{"compound": "HfSe2", "space_group": "P6_3mc", "method": "r²SCAN+rVV10", "remark": "without LO-TO splitting", "top zone-centre optical mode [cm^-1]": 232}
{"compound": "InZnTiNb", "space_group": "P4mm", "method": "HISS", "remark": "without LO-TO splitting", "top zone-centre optical mode [cm^-1]": 249}